(100) Nb$_{7}$Ru surface (space group #139), film thickness 11.4 Å by HSE12s (remark: doubtful) -> density of states within about 0.2 eV of the Fermi level 0.709 states/eV per atom
Pt$_{2}$Al$_{3}$ (space group #164), lithium at the platinum position, 1/12 substitution by HSE06 hybrid DFT -> density of states within about 0.4 eV of the Fermi level 0.169 states/eV per atom